Simulation summary

RPBE//r2SCAN+rVV10 gives the reaction Ga(Me2amd)2* + F* + H(Me2amd)(g) → Ga(Me2amd)3* + HF(g) (Me2amd = N,N'-dimethylacetamidinate) at a top Ga atom (originally bonded to 3 F and 2 O) on fluorinated β-Ga2O3(010), with 11.6 F per nm² (1.37 nm² cell) (remark: not checked against measurements; a state is an ion pair, not a neutral adsorbed molecule; a state may be metastable; the surface is metastable, as it has a lower form) a reaction energy of the ligand's uptake of 0.16 eV.
r²SCAN gives an Al substitutional on Hf (AlHf) in monoclinic hafnium oxide (charge -1) a displacement of Al from the lattice site of 0.25 Å.
RPBE//r2SCAN+rVV10 predicts that the reaction Si2H6(g) → SiH3* + SiH3* (dissociative adsorption) at the two atoms of one dimer (bare Si and bare Si) on otherwise H-covered Si0.25Ge0.75(001)-2×1 (2.51 nm² cell) (remark: not checked against measurements; one random arrangement of the alloy) has an adsorption energy before reaction (negative if bound) of 0.15 eV and a reaction energy (from the separated reactants to the product) of -1.84 eV.
transition-state theory on rev-vdW-DF2//r2SCAN+rVV10 predicts that the reaction aniline → NHPh* + H* (by N-H scission, opening one of the surface's Si-O bonds) on (101) face of α-cristobalite (SiO2) bearing 4.9 silicon–hydrogen bonds per square nanometer (1.63 nm² cell, gas at 10 Pa) (remark: this method missed its lab check on sticking probabilities; with estimated vibrations) has a log10 of the rate constant of the reaction from the adsorbed state in s⁻¹ (250 °C) of -5.3.
r2SCAN+rVV10 gives the band of the antisymmetric C-H stretch of CH3 bonded to Si (2 modes per cell) at the reacting site after the step SiH3CH3(g) → SiH2CH3* + H* (at neighbouring atoms of two dimers in one row (bare Ge and bare Ge)) on bare Si(001) slab with the (2×1) reconstruction (2.4 nm² cell) (remark: the product may have lower forms) a harmonic wavenumber (intensity-weighted mean) of 3099 cm-1, an anharmonic wavenumber (Morse estimate) of 2969 cm-1 and a harmonic wavenumber with D in place of H of 2293 cm-1.
HSE06 predicts that an O–Si defect pair (O_i–Si_In) in bixbyite indium oxide (charge +2, spin 1/2, on the In site with 6 O at a mean 2.19 Å, about C1 symmetry, nucleus: O with 1 Si at 1.77 Å and 2 In at 2.21 to 2.25 Å, 2.36 Å from the atom with the most spin) (remark: the sign means little, as η is near 1) has a quadrupole coupling eQVzz/h of ¹⁷O of -3.26 MHz and a field-gradient asymmetry η of 0.97.
r2SCAN on r2SCAN+rVV10 geometries predicts that an N atom (bonded to 2 C and Hf) of intact adsorbed Hf(NMe2)4 on bare Rh(111) slab (coverage 1.01 per nm²) has a Bader charge of N (ground state) of -1.28 e.
LAK + Landauer transport gives the Ir-rich antiphase domain boundary on (1 1 1), displacement 1/2[1 -1 1], in CsCl-type IrAl (remark: the same calculation in r2SCAN missed its lab check on pure metals' clean boundaries; may not be converged) a specific resistance of 6.26 fΩ m², a mean electron reflection probability of 63.9 % and a Landauer conductance per area of 0.1021 ×10¹⁵ S/m².
RPBE//rev-vdW-DF2 predicts that I adatoms on the Ni-terminated (100) surface of δ-Ni2Si (axes b < a < c) (1.05 nm² cell) (remark: not checked against measurements; at best metastable in rev-vdW-DF2; a forced packing, past saturation) has a mean formation energy per adsorbate (8.6 per nm², against I2(g)) of -0.40 eV.
r2SCAN with semicore states gives an In atom (bonded to 5 O at 2.01 to 2.36 Å) in amorphous InGaZnO4 (defect-free, quenched sample 4) (remark: such values missed their lab check, which had only other elements; a learned potential made the glass) a quadrupole coupling C_Q of ¹¹⁵In of -264 MHz.
r²SCAN predicts that the O interstitial (O_i) in trinickel aluminide (#221) (most stable site, O next to 4 Ni and 2 Al) (remark: run without spin, though r2SCAN would give the crystal moments) has a vibrational energy ħω of O in the fixed host (lowest of three modes) of 48 meV, a vibrational energy ħω of O in the fixed host (middle of three modes) of 58 meV and a vibrational energy ħω of O in the fixed host (highest of three modes) of 58 meV.
PBEsol ΔSCF on r2SCAN geometries gives a Sb substitutional on Ga (SbGa) in CuAu-I ordered In0.5Ga0.5As (#115) (In and Ga in alternate (001) planes (the real alloy is mostly random), charge +2, atom: Ga with 4 As at 2.46 to 2.53 Å, 4.2 Å from the defect) (remark: such values missed their lab check, which had only other elements; one k-point can split like atoms by about 0.3 eV) a core-level Ga 2p binding-energy shift (relative to the perfect crystal) of 0.44 eV.
r2SCAN+rVV10 gives a top Hf atom (originally bonded to 6 O) carrying 3 CH3COO (the surface has 3 H on its O atoms) on pristine monoclinic HfO2(-111) (1.31 nm² cell) (remark: a state may be metastable) a Bader charge of the Hf atom of 2.76 e, a total Bader charge of the ligands of -2.24 e, an outward displacement of the Hf atom of 0.05 Å, a length of the Hf atom's shortest bond to the surface of 2.05 Å and a number of the Hf atom's remaining bonds to the surface of 5.
PBEsol + Landauer transport predicts that the C interstitial solute at the 70° (10 -6 -4 1)/(8 -6 -2 -9) asymmetric GB in hcp-Ru (site ranked 79 of 94 from the most stable by a learned potential, 0.99 solute atoms per nm²) (remark: the same calculation in r2SCAN missed its lab check on pure metals' clean boundaries) has a specific resistance added to the clean boundary's of 0.047 fΩ m², a specific resistance of 0.810 fΩ m², a mean electron reflection probability (incident from the (10 -6 -4 1) grain) of 53.1 %, a mean electron reflection probability (incident from the (8 -6 -2 -9) grain) of 58.8 % and a Landauer conductance per area of 0.6914 ×10¹⁵ S/m².
DD-PBE0 gives the O-site F dopant in amorphous InGaZnO (In/Ga/Zn = 2/1/2) (at an O site originally bonded to Zn at 1.97 Å, In at 2.04 Å, In at 2.09 Å) (remark: a learned potential made the glass; not checked against measurements; one site in one model) a reaction energy of filling the O vacancy (negative if favourable) (from ½F2, charge 0 when empty and +1 when filled, Fermi level at the conduction band minimum) of -4.47 eV and a reaction energy of filling the O vacancy (negative if favourable) (from ½F2, charge +2 when empty and +1 when filled, Fermi level at the conduction band minimum) of -5.49 eV.
HISS gives missing O atom with N added, near the boundary of amorphous SiO2 on amorphous InGaZnO4 (0.8 Å into the amorphous InGaZnO4 from interface 1) (remark: one site in one model; a lower structure may be missing; includes a wider rearrangement of the stack; not checked against measurements) a binding energy (positive if bound) relative to a free N atom (charge +2 before and after) of 2.25 eV.
r2SCAN+rVV10 on rescaled r2SCAN geometries gives H migration by the interstitial mechanism in RuO2 (P42/mnm) (remark: not checked against measurements; run without spin, though r2SCAN would give the crystal moments) a migration barrier for diffusion along [001] (without zero-point energy) of 0.89 eV and a migration barrier for diffusion along [001] (with zero-point energy from r2SCAN) of 0.74 eV.
ωB97X-D3(BJ) predicts that gaseous IrCl(CO)3⁺ (doublet, cation of: tricarbonylchloroiridium) has a largest C-Ir-Cl angle of 159 degrees.
CCSD(T)//ωB97X-D3(BJ) predicts that the gas-phase silylation reaction Ti(CH3)Cl3 + SiH4 → Ti(SiH3)Cl3 + CH4 (remark: not checked against measurements; its basis overbinds saddles with such heavy atoms, so the barrier is probably too low) has an activation enthalpy at 298 K (from separated reactants, singlet path) of 115.9 kJ/mol.
rev-vdW-DF2//PBE0-D3(BJ) gives the gas-phase reaction CHCCHO → CHCCO + H a reaction enthalpy at 298 K of 339.4 kJ/mol.
r2SCAN ΔSCF predicts that an O atom (neighbours Ga at 1.86 Å (which has 4 O), Ga at 1.88 Å (4 O), In at 2.18 Å (5 O)) in amorphous mixed oxide of indium, gallium and zinc in the atomic proportions 2:2:1 (defect-free, quenched sample 6) (remark: not checked against measurements; a learned potential made the glass) has a core-level O 1s binding-energy shift (relative to its element's mean in the defect-free film) of 0.22 eV.
RPA@PBEsol//r2SCAN+rVV10 predicts that SiH4 on C(111):H (diamond, one H per topmost C) (coverage 1.14 per nm², intact) (remark: not checked against measurements) has an adsorption energy (negative if bound) of -0.11 eV.
PBE0-D3(BJ)//ωB97X-D3(BJ) predicts that the gas-phase oxidative addition MoCp2 + CH3OH → MoH(CH3O)Cp2 (remark: the same calculation in ωB97M-V missed its lab check on activation energies) has an activation enthalpy at 298 K (from separated reactants, singlet path) of 46.7 kJ/mol.
ωB97M-V/SMD//B3LYP-D4 with 12 explicit outer waters gives the aqueous [Ta(C6H4O2)(OH)3(H2O)] complex (octahedral, singlet, ligand bound by 2 phenolic O; ligand, in any protonation state: catecholate) a total intrinsic atomic orbital charge on the outer waters of 0.11 e.
PBE0-D3(BJ)//ωB97X-D3(BJ) gives O⁻ formation from gaseous PtOF2 by electron-induced ion-pair dissociation, leaving PtF2⁺ (remark: not checked against measurements) a thermochemical threshold energy at 0 K of 12.42 eV.
LDA predicts that Ba-alloyed rock-salt MgO containing 1 Ba in place of Mg per 16 formula units (stress-free, space group Im-3m, pseudocubic axes a ≤ b ≤ c) (remark: not checked against measurements) has a lattice constant a of 4.285 Å, a lattice constant b of 4.285 Å, a lattice constant c of 4.285 Å and a volume per formula unit of 19.66 Å³.
r2SCAN + Boltzmann transport with a constant relaxation time predicts that Mg5In2 (#72) (r2SCAN structure, axes c < a < b) (remark: this method missed its lab check on Hall coefficients for a constant mean free path) has an ordinary weak-field Hall coefficient at 295 K (negative if electron-like) (field along a) of -1.32 ×10⁻¹⁰ m³/C, an ordinary weak-field Hall coefficient at 295 K (negative if electron-like) (field along b) of -1.67 ×10⁻¹⁰ m³/C, an ordinary weak-field Hall coefficient at 295 K (negative if electron-like) (field along c) of 0.217 ×10⁻¹⁰ m³/C and an ordinary weak-field Hall coefficient at 295 K (negative if electron-like) (averaged over directions) of -0.926 ×10⁻¹⁰ m³/C.
r2SCAN-D4//ωB97X-D3(BJ) predicts that the gas-phase dissociative ionization e⁻ + BH2(SiMe3) → BH2⁺ + SiMe3 + 2 e⁻ (remark: not checked against measurements) has a thermochemical threshold energy at 0 K of 11.98 eV.
r2SCAN on r2SCAN+rVV10 geometries gives a surface O atom (bonded to H and Al, and to Mo of the adsorbate; donating an H bond to O; 0.5 Å above the adsorbate-free surface's top heavy atom) beside intact adsorbed MoF6 on surface-hydroxylated (0001) α-Al2O3 (areal density of bridging OH = 15.3 nm⁻²) (coverage 0.73 per nm²) (remark: a bond of the surface opens; less sure, as electrons probably drifted into a level that the hole pulls down) a Bader charge of O (with the core hole, counting its charge) of -0.82 e.
vdW-DF2 gives ClF3 on TiN(111) with the next N layer replaced by a full layer of O (coverage 1.08 per nm², reacted: split into FCl (unbound) and 2 × F (on Ti), 2 Cl-F bonds opened) (remark: not checked against measurements; an idealized termination; other products may be lower) a reactive adsorption energy from the gas (negative if exothermic) of -8.27 eV.
HSE06 predicts that Re substituting for Zr in free-standing monolayer 1T-ZrS2 (remark: such values missed their lab check) has a transition level above valence band (+1/0) of 0.21 eV, a transition level below conduction band (+1/0) of 1.84 eV, a transition level relative to the vacuum level (+1/0) of -6.90 eV, a transition level above valence band (0/-1) of 1.89 eV, a transition level below conduction band (0/-1) of 0.16 eV and a transition level relative to the vacuum level (0/-1) of -5.21 eV.
HSE06 (partly with r2SCAN force constants) + T-matrix and Boltzmann transport gives the W interstitial (W_i) in aluminum nitride (neutral, 1e20 defects/cm³, averaged over directions) (remark: the same calculation in r2SCAN missed its lab check; from a small supercell, whose images affect the defect strongly) a reduction of the lattice thermal conductivity at 300 K of 76 % and an added thermal resistivity at 300 K of 9.4 m K/kW.